{"compound": "SnCuRhHf", "space_group": "F-43m", "method": "HSE06", "lowest optical phonon at the zone centre (negative if imaginary) [cm⁻¹]": 107.6}